1. a-InZnO (In:Zn = 2:1), O atom (bonded to 3 In at 2.07 to 2.15 Å), sample 3, generated by quenching, no defect introduced: HSE06 on r2SCAN geometries (remark: such values missed their lab check; a learned potential made the glass) NQCC C_Q for ¹⁷O 4.83 MHz
2. amorphous oxide with a metal composition of In:Ga:Zn = 1:1:4, O atom (bonded to 1 Ga and 3 Zn; 3.43 Å from the defect) at an O vacancy with one H 4.2 Å away (charge -1; as H on metal; the missing O was bonded to 4 Zn; the metals nearest to the vacant site are Zn at 1.5 Å, Zn at 1.7 Å, In at 2.1 Å, Zn at 2.7 Å and Zn at 3.3 Å): LAK on r2SCAN geometries (remark: such values missed their lab check; a learned potential made the glass; it may ionize in a larger cell; metals trap two of the electrons, and in HSE06 such forms are almost never as stable as charge +1) NQCC C_Q for ¹⁷O -2.06 MHz
3. amorphous In-Ga-Zn oxide (In:Ga:Zn = 3:1:1), O atom (bonded to 4 In; 3.11 Å from the defect) at interstitial H (charge -1; as a hydroxyl; nearest metals Ga at 2.4 Å, In at 2.5 Å, In at 2.6 Å, Ga at 2.9 Å and In at 3.1 Å): HSE06 on r2SCAN geometries (remark: such values missed their lab check; a learned potential made the glass; it may ionize in a larger cell; metals trap two of the electrons, and in HSE06 such forms are almost never as stable as charge +1; includes a lasting rearrangement of the glass; the sign means little, as η is near 1) NQCC C_Q for ¹⁷O -2.53 MHz
4. a-GaZnO (Ga:Zn = 2:1), O atom (bonded to 2 Ga and 1 Zn; 3.88 Å from the defect) at an O vacancy with one H 3.6 Å away (charge -1; as H on metal; the missing O was bonded to 2 Ga and 1 Zn; the metals nearest to the vacant site are Ga at 1.5 Å, Ga at 1.6 Å, Zn at 2.1 Å, Ga at 3.2 Å and Ga at 3.2 Å): LAK on r2SCAN geometries (remark: such values missed their lab check; a learned potential made the glass; metals trap two of the electrons; includes a lasting rearrangement of the glass) NQCC C_Q for ¹⁷O 5.06 MHz
5. amorphous oxide with a metal composition of In:Ga:Zn = 1:2:1, O atom (bonded to 1 In, 1 Ga and 1 Zn at 1.81 to 2.13 Å), sample 6, generated by quenching, no defect introduced: r²SCAN (remark: such values missed their lab check; a learned potential made the glass) NQCC C_Q for ¹⁷O 3.79 MHz, ηQ 0.45
6. a-InGaO (In:Ga = 1:1), O atom (bonded to 1 In and 2 Ga; 3.29 Å from the defect) at an O vacancy (charge 0; the missing O was bonded to 1 In and 2 Ga; nearest metals In at 1.5 Å, Ga at 1.8 Å, Ga at 2.5 Å, Ga at 3.0 Å and Ga at 3.6 Å): HSE06 on r2SCAN geometries (remark: such values missed their lab check; a learned potential made the glass) NQCC C_Q for ¹⁷O 6.38 MHz
7. a-InGaO (In:Ga = 2:1), O atom (bonded to 3 In at 2.06 to 2.13 Å), sample 4, generated by quenching, no defect introduced: HSE06 on r2SCAN geometries (remark: such values missed their lab check; a learned potential made the glass) NQCC C_Q for ¹⁷O 5.66 MHz
8. amorphous Ga2O3, O atom (bonded to 3 Ga; 3.15 Å from the defect) at an O vacancy holding two H (charge 0; as two H on metals; the missing O was bonded to 3 Ga; nearest metals Ga at 1.9 Å, Ga at 2.2 Å, Ga at 2.6 Å, Ga at 2.7 Å and Ga at 2.9 Å): HSE06 on r2SCAN geometries (remark: such values missed their lab check; a learned potential made the glass) NQCC C_Q for ¹⁷O 5.10 MHz